Simulation summary

| crystal | system | functional | remark | result |
|---|---|---|---|---|
| Mn_Ti–V_O pair at a (100)-oriented 180° domain wall of tetragonal PbTiO3 | a and b fixed to the SrTiO3 lattice, charge state 0, defect pair at (0.5, 0.5, 0.5) and (0.5, 0.5, 0) in the nonpolar parent cell, wall area 65 Å² per pair, wall kept planar during motion | LDA on r2SCAN+rVV10 geometries | not checked against measurements; the defect partly reverses its neighbours; the wall slides freely from some places; may not be converged with the cell's length | highest overall climb for the wall to pass the defect (easier direction) 0.505 eV; highest overall climb for the wall to pass the defect (harder direction) 0.691 eV |
| substitutional Al on the Hf site with a paired O vacancy at the 180° domain boundary on the (010) plane in polar Pca2₁ Hf0.5Zr0.5O2 | tetragonal pattern preserved, polar layers aligned, layered cation ordering along c, charge state +1, defect at (0, 0, 0) and (-0.25, -0.25, -0.25) in the nonpolar parent cell, 3-fold coordinated O site, one defect per 53 Å² of wall area, wall motion with O remaining inside its cation tetrahedron | r2SCAN on r2SCAN+rVV10 geometries | not checked against measurements; the defect partly reverses its neighbours; the wall slides freely from some places; only estimated from the clean wall's barrier; uncorrected for its images' field, which can attract the wall | highest overall climb for the wall to pass the defect (easier direction) 0.991 eV; highest overall climb for the wall to pass the defect (harder direction) 1.603 eV |
| O vacancy at the 180° domain wall on (100) in polar orthorhombic (Pca2₁) HfO2 | with the tetragonal pattern reversed and the polar layers in register, charge +2, defect at (0.25, 0.25, 0.25) of the non-polar parent's cell, 4-fold O site, one defect per 51 Å² of wall, wall moving with oxygen crossing the cation plane | r2SCAN+rVV10 | not checked against measurements; the wall slides freely from some places; uncorrected for its images' field, which can attract the wall | highest overall climb for the wall to pass the defect (easier direction) 0.432 eV; highest overall climb for the wall to pass the defect (harder direction) 0.435 eV |
| Y in place of Zr paired with a vacancy of O at the 180° domain wall on (010) in polar orthorhombic (Pca21) ZrO2 | with the tetragonal pattern kept and the polar layers in register, charge +1, defect at (0, 0, 0) and (-0.25, -0.25, -0.25) of the non-polar parent's cell, 3-fold O site, one defect per 54 Å² of wall, wall moving with oxygen staying in its cation tetrahedron | LDA on r2SCAN+rVV10 geometries | not checked against measurements; the defect's form is only metastable; the wall slides freely from some places; only estimated from the clean wall's barrier; uncorrected for its images' field, which can attract the wall | highest overall climb for the wall to pass the defect (easier direction) 1.429 eV; highest overall climb for the wall to pass the defect (harder direction) 1.516 eV |
| F substituting for O at the head-to-tail 90° (101) domain wall in tetragonal PbTiO3 | defect of charge +1 located at (0.5, 0.5, 0) in the paraelectric parent cell, one per 89 Å² of wall area | r2SCAN+rVV10 | not checked against measurements; the periodic cell distorts the wall's potential step; uncorrected for its images' field, which can attract the wall; a lower bound | highest overall climb for the wall to pass the defect (easier direction) 0.267 eV; highest overall climb for the wall to pass the defect (harder direction) 0.279 eV |
| interstitial O at the 180° domain wall on (010) in polar orthorhombic (Pca21) Hf0.5Zr0.5O2 | wall propagation with O ions staying in their original cation tetrahedra, tetragonal pattern conserved, in-register polar layers, layer-by-layer cation alternation along the c axis, defect in charge state -2 at (0, 0, 0.5) of the nonpolar parent phase's cell, 1 defect per 53 Å² of domain wall | r2SCAN on r2SCAN+rVV10 geometries | not checked against measurements; the defect partly reverses its neighbours; the defect changes its form as the wall passes; a layer can be half reversed, so the wall's places are only nominal; the extra O can hold its layer partly reversed; the wall slides freely from some places; uncorrected for its images' field, which can attract the wall | highest overall climb for the wall to pass the defect (easier direction) 0.486 eV; highest overall climb for the wall to pass the defect (harder direction) 0.542 eV |
| O vacancy at the 180° domain wall on (100) in polar orthorhombic (Pca2₁) ZrO2 | tetragonal mode preserved across the wall, polar layers in registry, charge state +2, defect at (0.25, 0.75, 0.25) in the nonpolar parent cell, 3-fold coordinated O site, one defect per 51 Å² of wall, wall motion with O remaining inside its cation tetrahedron | r2SCAN on r2SCAN+rVV10 geometries | not checked against measurements; the defect changes its form as the wall passes; a layer can be half reversed, so the wall's places are only nominal; the wall slides freely from some places; the fixed cell favours places midway through a step; depends on the cell's width; uncorrected for its images' field, which can attract the wall | highest overall climb for the wall to pass the defect (easier direction) 0.692 eV; highest overall climb for the wall to pass the defect (harder direction) 0.702 eV |
| two Sc atoms substituting for Al, paired, at the 180° domain wall on (10-10) in wurtzite AlN | IDB* zigzag wall, q = 0, defect sites (0.333, 0.667, 0) and (-0.333, 0.333, 0.5) in the paraelectric reference cell, 93 Å² of wall per defect, wall kept planar as it moves | HSE06 on r2SCAN+rVV10 geometries | not checked against measurements | highest overall climb for the wall to pass the defect (easier direction) 3.215 eV; highest overall climb for the wall to pass the defect (harder direction) 3.217 eV; barrier for the same area of wall without the defect 3.071 eV |
| Al substituting for Hf at a (011)-oriented head-to-tail 90° domain wall in ferroelectric orthorhombic HfO2 (Pca21) | twin variants related by abc → acb, charge state -1, defect coordinates (0.5, 0.5, 0) referred to the paraelectric parent cell, one defect in 74 Å² of wall, wall moves by O displacements within the original cation tetrahedra | HSE06 on r2SCAN+rVV10 geometries | not checked against measurements; the periodic cell distorts the wall's potential step; the wall slides freely from some places; only estimated from the clean wall's barrier; uncorrected for its images' field, which can attract the wall | highest overall climb for the wall to pass the defect (easier direction) 0.291 eV; highest overall climb for the wall to pass the defect (harder direction) 0.333 eV |
| dopant–vacancy pair (La on the Hf site, O vacancy) at the head-to-tail 90° (011) domain wall in the Pca21 phase of Hf0.5Zr0.5O2 | a twin that exchanges b and c, by the operation (a,c,b), cations ordered in planes that alternate along a, charge +1, defect at (0, 0, 0) and (0.25, -0.25, -0.25) of the non-polar parent's cell, 3-fold O site, one defect per 75 Å² of wall, wall moving with oxygen staying in its cation tetrahedron | r2SCAN on r2SCAN+rVV10 geometries | not checked against measurements; the periodic cell distorts the wall's potential step; the wall slides freely from some places; only estimated from the clean wall's barrier; uncorrected for its images' field, which can attract the wall | highest overall climb for the wall to pass the defect (easier direction) 0.623 eV; highest overall climb for the wall to pass the defect (harder direction) 0.624 eV |
| Y in place of Hf at the 180° domain wall on (110) in polar orthorhombic (Pca21) Hf0.5Zr0.5O2 | with the tetragonal pattern reversed and the polar layers in register, cations ordered in planes that alternate along c, charge -1, defect at (0, 0, 0) of the non-polar parent's cell, one defect per 74 Å² of wall, wall moving with oxygen crossing the cation plane | LDA on r2SCAN+rVV10 geometries | not checked against measurements; depends on the cell's width; uncorrected for its images' field, which can attract the wall | highest overall climb for the wall to pass the defect (easier direction) 0.299 eV; highest overall climb for the wall to pass the defect (harder direction) 0.338 eV |
| two Sc atoms substituting for Ga, paired, at the 180° domain wall on (21-30) in wurtzite GaN | IDB* model, kink interval 2½ cells, step mechanism: kink motion, charge: 0, sites: (0.333, 0.667, 0) and (-0.333, 0.333, -0.5) in nonpolar parent cell coordinates, wall area per defect: 87 Å² | r2SCAN+rVV10 | not checked against measurements | highest overall climb for the wall to pass the defect (easier direction) 1.412 eV; highest overall climb for the wall to pass the defect (harder direction) 1.415 eV; barrier for the same area of wall without the defect 1.138 eV |
| substitutional Y on the Hf site with a paired O vacancy at the 180° domain boundary on the (100) plane in polar Pca2₁ HfO2 | with the tetragonal pattern reversed and the polar layers in register, charge +1, defect at (0, 0, 0) and (-0.25, -0.25, 0.25) of the non-polar parent's cell, 3-fold O site, one defect per 51 Å² of wall, wall moving with oxygen crossing the cation plane | r2SCAN+rVV10 | not checked against measurements; the wall slides freely from some places; uncorrected for its images' field, which can attract the wall | highest overall climb for the wall to pass the defect (easier direction) 1.277 eV; highest overall climb for the wall to pass the defect (harder direction) 1.346 eV |
| La in place of Zr at the 180° domain wall on (100) in polar orthorhombic (Pca21) ZrO2 | with the tetragonal pattern kept and the polar layers in register, charge -1, defect at (0, 0, 0) of the non-polar parent's cell, one defect per 51 Å² of wall, wall moving with oxygen staying in its cation tetrahedron | HSE06 on r2SCAN+rVV10 geometries | not checked against measurements; the wall slides freely from some places; the fixed cell favours places midway through a step; depends on the cell's width; uncorrected for its images' field, which can attract the wall | highest overall climb for the wall to pass the defect (easier direction) 0.365 eV; highest overall climb for the wall to pass the defect (harder direction) 0.370 eV |
| Ce-for-Hf substitution at the (100)-plane 180° ferroelectric domain wall in o-phase (Pca2_1) Hf0.5Zr0.5O2 | with the tetragonal pattern reversed and the polar layers in register, cations ordered in planes that alternate along c, charge 0, defect at (0, 0, 0) of the non-polar parent's cell, one defect per 51 Å² of wall, wall moving with oxygen crossing the cation plane | r2SCAN on r2SCAN+rVV10 geometries | not checked against measurements; the wall slides freely from some places | highest overall climb for the wall to pass the defect (easier direction) 0.361 eV; highest overall climb for the wall to pass the defect (harder direction) 0.410 eV |
| Y in place of Al paired with O in place of N at the 180° domain wall on (11-20) in wurtzite AlN | the armchair inversion boundary, charge +1, defect at (0.333, 0.667, 0) and (-0.333, 0.333, 0) of the non-polar parent's cell, one defect per 107 Å² of wall, wall moving held flat | r2SCAN+rVV10 | not checked against measurements; uncorrected for its images' field, which can attract the wall | highest overall climb for the wall to pass the defect (easier direction) 2.157 eV; highest overall climb for the wall to pass the defect (harder direction) 2.202 eV |
| substitutional B–Sc pair on Ga sites at the 180° (10-10) domain wall of wurtzite GaN | IDB* zigzag wall, q = 0, defect sites (0.333, 0.667, 0) and (-0.333, 0.333, -0.5) in the paraelectric reference cell, 99 Å² of wall per defect, wall kept planar as it moves | LDA on r2SCAN+rVV10 geometries | not checked against measurements | highest overall climb for the wall to pass the defect (easier direction) 3.665 eV; highest overall climb for the wall to pass the defect (harder direction) 3.741 eV; barrier for the same area of wall without the defect 3.459 eV |
| Si-for-Hf substitution at the (010)-plane 180° ferroelectric domain wall in o-phase (Pca2_1) HfO2 | with the tetragonal pattern kept and the polar layers in register, at -1% biaxial strain across the polar axis, charge 0, defect at (0, 0, 0) of the non-polar parent's cell, one defect per 53 Å² of wall, wall moving with oxygen staying in its cation tetrahedron | r2SCAN+rVV10 | not checked against measurements; the wall slides freely from some places | highest overall climb for the wall to pass the defect (easier direction) 1.007 eV; highest overall climb for the wall to pass the defect (harder direction) 1.065 eV |
| a vacancy of O at the head-to-tail 90° domain wall on (101) in tetragonal PbTiO3 | charge +2, defect at (0, 0.5, 0.5) of the non-polar parent's cell, one defect per 89 Å² of wall | r2SCAN+rVV10 | not checked against measurements; the periodic cell distorts the wall's potential step; uncorrected for its images' field, which can attract the wall; a lower bound | highest overall climb for the wall to pass the defect (easier direction) 0.107 eV; highest overall climb for the wall to pass the defect (harder direction) 0.373 eV |
| substitutional Mg–Hf pair on Al sites at the 180° (21-30) domain wall of wurtzite AlN | IDB* model, kink interval 2½ cells, step mechanism: kink motion, charge: 0, sites: (0.333, 0.667, 0) and (-0.667, -0.333, 0) in nonpolar parent cell coordinates, wall area per defect: 82 Å² | r2SCAN on r2SCAN+rVV10 geometries | not checked against measurements | highest overall climb for the wall to pass the defect (easier direction) 1.161 eV; highest overall climb for the wall to pass the defect (harder direction) 1.200 eV; barrier for the same area of wall without the defect 1.027 eV |
| substitutional La on the Hf site with a paired O vacancy at the 180° domain boundary on the (100) plane in polar Pca2₁ HfO2 | wall without tetragonal-mode reversal or polar-layer shift, moving with O kept inside its metal tetrahedron, one q = +1 complex per 51 Å² of wall, located at (0, 0, 0) and (0.25, -0.25, -0.25) in the non-polar parent cell, 3-fold O site | r2SCAN on r2SCAN+rVV10 geometries | not checked against measurements; the wall slides freely from some places; the fixed cell favours places midway through a step; depends on the cell's width; uncorrected for its images' field, which can attract the wall | highest overall climb for the wall to pass the defect (easier direction) 0.440 eV; highest overall climb for the wall to pass the defect (harder direction) 1.312 eV |
| Ta substituting for Ti at the head-to-tail 90° (101) domain wall in tetragonal PbTiO3 | defect of charge +1 located at (0.5, 0.5, 0.5) in the paraelectric parent cell, one per 89 Å² of wall area | r2SCAN on r2SCAN+rVV10 geometries | not checked against measurements; the periodic cell distorts the wall's potential step; uncorrected for its images' field, which can attract the wall; a lower bound | highest overall climb for the wall to pass the defect (easier direction) 0.138 eV; highest overall climb for the wall to pass the defect (harder direction) 0.174 eV |
| Ca substituting for Pb at the head-to-tail 90° (101) domain wall in tetragonal PbTiO3 | defect of charge 0 located at (0, 0, 0) in the paraelectric parent cell, one per 89 Å² of wall area | r2SCAN on r2SCAN+rVV10 geometries | not checked against measurements; a lower bound | highest overall climb for the wall to pass the defect (easier direction) 0.140 eV; highest overall climb for the wall to pass the defect (harder direction) 0.144 eV; barrier for the same area of wall without the defect 0.047 eV |
| substitutional Al on the Zr site with a paired O vacancy at the 180° domain boundary on the (100) plane in polar Pca2₁ ZrO2 | with the tetragonal pattern reversed and the polar layers in register, charge +1, defect at (0, 0, 0) and (0.25, -0.25, 0.25) of the non-polar parent's cell, 3-fold O site, one defect per 51 Å² of wall, wall moving with oxygen crossing the cation plane | PBEsol on r2SCAN+rVV10 geometries | not checked against measurements; the defect changes its form as the wall passes; a layer can be half reversed, so the wall's places are only nominal; uncorrected for its images' field, which can attract the wall | highest overall climb for the wall to pass the defect (easier direction) 1.038 eV; highest overall climb for the wall to pass the defect (harder direction) 1.305 eV |
| Mg in place of Ga paired with O in place of N at the 180° domain wall on (21-30) in wurtzite GaN | an IDB* with a kink every 2½ cells, whose step moves those kinks, charge 0, defect at (0.333, 0.667, 0) and (-0.333, 0.333, 0) of the non-polar parent's cell, one defect per 87 Å² of wall | HSE06 on r2SCAN+rVV10 geometries | not checked against measurements | highest overall climb for the wall to pass the defect (easier direction) 1.407 eV; highest overall climb for the wall to pass the defect (harder direction) 1.440 eV; barrier for the same area of wall without the defect 1.137 eV |
| Si-for-Al and C-for-N co-substitution pair at the (11-20) 180° domain wall of wurtzite-structure AlN | armchair inversion domain boundary, charge state 0, defect pair at (0.333, 0.667, 0) and (-0.333, 0.333, 0) in the nonpolar parent cell, wall area 107 Å² per pair, wall kept planar during motion | LDA on r2SCAN+rVV10 geometries | not checked against measurements | highest overall climb for the wall to pass the defect (easier direction) 2.327 eV; highest overall climb for the wall to pass the defect (harder direction) 2.361 eV; barrier for the same area of wall without the defect 1.946 eV |